Computed values

With r2SCAN, we obtain for the (211) facet of tetragonal V<sub>6</sub>TcRh (I4/mmm) a WF of 3.86 eV.
Calculations on orthorhombic VRh<sub>6</sub>Zn<sub>5</sub> (Cmmm) with r2SCAN yield a mass density of 10.37 g/cm3, an E<sub>hull</sub> (compound itself excluded from the hull) of -19 meV/atom, a cohesive energy of 4.23 eV atom⁻¹ and a total density of states (TDOS) at E<sub>F</sub> of 0.44 per eV per atom.
With r2SCAN, we obtain for the (023) surface of BaCe2O4 (Cmcm) a specific surface energy of 0.84 J/m^2.
Calculations on monoclinic GdIn<sub>23</sub>As<sub>8</sub>Se<sub>24</sub> (Cm) with r2SCAN+rVV10 yield a mass density of 5.35 g/cm3, an E<sub>hull</sub> (compound itself excluded from the hull) of 48 meV/atom and a cohesive energy of 3.36 eV atom⁻¹.
With DD-r2SCANH with spin-orbit coupling, we obtain for tetragonal Sr<sub>2</sub>Nb<sub>6</sub>OF<sub>16</sub> (I4/m) a difference between the lowest direct and fundamental band gaps (E<sub>dir</sub> − E<sub>g</sub>) in DD-r2SCANH of 0.00 eV.
With r2SCAN, we obtain for cubic Ba<sub>3</sub>SrIn<sub>2</sub>Ta<sub>2</sub>O<sub>12</sub> (Pn-3m) a magnetic moment of 0.00 Bohr magnetons per atom.
Calculations on tetragonal In<sub>5</sub>Ga<sub>2</sub>AlAs<sub>8</sub> (P-4) with HSE06 yield a V/N of 26.2 Å3/atom.
Calculations on monoclinic EuZrSi<sub>2</sub>O<sub>7</sub> (C2) with r2SCAN yield a mass density of 4.82 g/cm3, an E<sub>hull</sub> (compound itself excluded from the hull) of 18 meV/atom and a cohesive energy of 6.66 eV atom⁻¹.
Calculations on tetragonal NaMg<sub>2</sub>GaTe<sub>4</sub> (I-4) with r2SCAN+rVV10 yield a V/N of 33.6 Å3/atom.
Calculations on orthorhombic ScTiCo<sub>2</sub>Si<sub>2</sub> (Pmn2<sub>1</sub>) with r2SCAN yield a mass density of 5.36 g/cm3, an E<sub>hull</sub> (compound itself excluded from the hull) of 20 meV/atom, a cohesive energy of 5.34 eV atom⁻¹ and a total density of states (TDOS) at E<sub>F</sub> of 0.28 per eV per atom.
Calculations on Pd4Sb (I4/m) with r2SCAN yield a magnetic moment of 0.00 Bohr magnetons per atom.
With r2SCAN+U, we obtain for orthorhombic LiMn<sub>4</sub>(PO<sub>4</sub>)<sub>3</sub> (Pnma) a V/N of 11.5 Å3/atom.
Calculations on W3FeRu2C (Fd-3m) with r2SCAN yield a maximum atomic magnetic moment μ<sub>max</sub> of 2.68 μB, a saturation magnetisation μ_0M_s of 0.33 T, an abs(P(E<sub>F</sub>)) of 5 % and an energy of the lowest non-ferromagnetic order relative to the ferromagnetic state of 26.6 meV per magnetic atom.
Calculations on the (110) facet of cubic Ba<sub>2</sub>AuAs (Fm-3m) with r2SCAN yield a specific surface energy of 0.55 J/m^2.
With r2SCAN, we obtain for TiTaW3Hg (P4/nmm) an elastic shear modulus of 83 GPa and a Young's modulus of 215 GPa.
With HSE06, we obtain for Ba7H12F2 (P-6) a calculated band gap of 4.41 eV.
Calculations on tetragonal MnRh<sub>2</sub>ZnSb (I4/mmm) with r2SCAN yield a maximum atomic magnetic moment μ<sub>max</sub> of 4.14 μB, a saturation magnetisation μ_0M_s of 0.00 T, an abs(P(E<sub>F</sub>)) of 0.00 % and an energy of the lowest non-ferromagnetic order relative to the ferromagnetic state of -8 meV per magnetic atom.
With r2SCAN, we obtain for the (10-10) facet of hexagonal HgZr<sub>4</sub>N<sub>3</sub> (P6<sub>3</sub>/mmc) a specific surface energy of 1.71 J/m^2.
Calculations on triclinic Ag<sub>24</sub>OS<sub>7</sub>Br<sub>8</sub> (P-1) with r2SCANh yield an E<sub>f</sub> of -0.27 eV atom⁻¹.
With HSE06, we obtain for monoclinic Ba<sub>16</sub>PtW<sub>7</sub>O<sub>40</sub> (Cm) a calculated band gap of 1.40 eV.
With r2SCAN+rVV10, we obtain for orthorhombic GdSc<sub>22</sub>AlTe<sub>12</sub>S<sub>24</sub> (Pmm2) a V/N of 24.9 Å3/atom.
With r2SCAN+rVV10, we obtain for the (11-23) facet of rhombohedral RbTl<sub>3</sub>Cl<sub>2</sub>F<sub>2</sub> (R-3m) (remark: perhaps lowered by a distortion) a specific surface energy of 0.29 J/m^2.
With r2SCAN, we obtain for ScGa6 (P4/nbm) a magnetic moment of 0.00 Bohr magnetons per atom.
Calculations on Li11AgF12 (Pmmm) with derived from HSE06, and from the study of self-trapping (r2SCAN, with the carrier's self-interaction removed) yield a calculated band gap E<sub>g</sub> less the depth of the STH state of 1.22 eV.